Computed values

Formula, Symmetry, Theory, Remark, Formation energy per atom [eV/atom]
cubic perovskite TlNiF3, "Pm-3m, No. 221", r2SCAN, not the ground state, -2.12